Calculated properties

Task: estimate the r2SCAN+D4 result for NH4SF3 (P1) (window: 500 900).
Answer: strongest infrared line between 500 and 900 cm⁻¹ 578 cm⁻¹, strength of the strongest infrared line between 500 and 900 cm⁻¹ 415 km/mol per formula unit, strength per volume of all the infrared lines between 500 and 900 cm⁻¹ 6.31 km/mol per Å³ and highest vibration at Γ, without the longitudinal shift 3437 cm⁻¹